amorphous InGaZnO4 of low density (5.24 g/cm³), O atom (bonded to 2 In and 1 Zn at 2.03 to 2.17 Å), defect-free, quenched sample 2; LAK on r2SCAN geometries (remark: such values missed their lab check; a learned potential made the glass); quadrupole coupling C_Q of ¹⁷O: 3.83 MHz
amorphous oxide with a metal composition of In:Ga:Zn = 2:1:2, O atom (bonded to 3 In and 1 Zn at 2.05 to 2.28 Å), melt-quench model no. 1, without defects; DFT-r2SCAN (remark: such values missed their lab check; a learned potential made the glass); quadrupole coupling C_Q of ¹⁷O: 2.04 MHz; field-gradient asymmetry η: 0.38
amorphous In-Zn oxide (In:Zn = 1:5), O atom (bonded to 4 Zn; 2.84 Å from the defect) at an O vacancy holding two H (charge +2; as one H on metal and a hydroxyl; the missing O was bonded to 1 In and 3 Zn; nearest metals Zn at 1.9 Å, Zn at 2.2 Å, In at 2.3 Å, Zn at 2.8 Å and Zn at 3.1 Å); HSE06 on r2SCAN geometries (remark: such values missed their lab check; a learned potential made the glass); quadrupole coupling C_Q of ¹⁷O: 1.93 MHz
amorphous oxide with a metal composition of In:Ga:Zn = 1:3:6, O atom (bonded to 1 Ga and 3 Zn at 1.95 to 2.09 Å), melt-quench model no. 4, without defects; LAK on r2SCAN geometries (remark: such values missed their lab check; a learned potential made the glass); quadrupole coupling C_Q of ¹⁷O: 4.32 MHz